Calculated properties

Rb2Pb2Si2O7 [P-3m1] was studied in HSE06, where its calculated band gap equals 4.4 eV.
Sr3MgGe2O8 [P-3m1] was studied in r2SCAN + SOC, where its valence-band spin splitting equals 0.00 meV, its k-linear spin-splitting coefficient of the valence band equals 0.00 eV Å, its spin-splitting energy ΔE (CB) equals 0.00 meV and its SOC-induced spin-splitting parameter α (conduction band) equals 0.00 eV Å.
Within r2SCAN+rVV10, C5H12CuIN2S [P-1] is found to have a copper electric field gradient (Vzz) of -3.38 ×10²¹ V/m², a ηQ(Cu) of 0.20, a magnitude of e²qQ/h at the Cu site of 18.0 MHz, a highest pure quadrupole resonance frequency of copper of 9.05 MHz, a sulfur electric field gradient (Vzz) of 21.1 ×10²¹ V/m² and a ηQ(S) of 0.19.
Within HSE06, glaserite-type Rb3LuV2O8 is found to have a calculated smallest direct gap of 5.12 eV and a calculated SOC-corrected band gap of 4.94 eV.
Ca2Rh3As2 [C2/m] was studied in r2SCAN, where its enthalpy of formation equals -0.8 eV/atom.
Rb3Co(CN)6 [P2_1/c] was studied in r2SCAN, where its cobalt electric field gradient (Vzz) equals -0.77 ×10²¹ V/m², its ηQ(Co) equals 0.65, its magnitude of e²qQ/h at the Co site equals 7.85 MHz and its highest pure quadrupole resonance frequency of cobalt equals 1.61 MHz.
Within r2SCAN, Y3AgZn2 [P4/mmm] is found to have a volume per atom of 23 Å³/atom.
Within r2SCAN+rVV10, AgReBr6 [R-3] is found to have a ρλ along the worst axis of 76.7 ×10⁻¹⁶ Ω m² and a degree of spin polarization of the current of 100 %.